Task: estimate the HSE06 ΔSCF on r2SCAN geometries result for a platinum-on-gallium substitution in monoclinic indium gallium zinc oxide InGaZnO4 (P2/m, No. 10) (Ga and Zn ordered in rows, charge -1, atom: O with 2 Zn at 1.89 Å and 1 Ga at 1.90 Å, 2.7 Å from the defect) (remark: such values missed their lab check).
Answer: O 1s core-level shift relative to the same site in the perfect crystal -1.49 eV and O 1s BE shift referenced to the mean over O sites in the pristine host -1.43 eV